Calculated properties

Q: What does r2SCAN + spin-orbit coupling give for Cr2Al (I4/mmm, #139)?
A: The Cr orbital magnetic moment (spin quantization axis along c) is -0.008 μB and the m_orb(Cr) for M ∥ a is -0.006 μB.